Calculated properties

- GaInO3 in R3m: PBE (remark: doubtful) density of states within about 0.2 eV of the Fermi level 0.089 states/eV per atom
- TiMg2GeO6 in R3: rigid-ion Morse (force field) bulk modulus 175 GPa
- CrTiN2 in Pmm2, at the lattice parameters of TiWN2: PBEsol density of states within about 0.2 eV of the Fermi level 0.225 states/eV per atom, mean Fermi velocity 2.003 10⁵ m/s
- InCu3 in P-3m1, P = 6 GPa: r²SCAN+rVV10 mean Fermi velocity 8.860 10⁵ m/s